Computed values

DFT (r2SCAN) gives CaPbZrHfO6 in I-4 (on the lattice of SrPbZrHfO6) a computed Eg of 3.82 eV.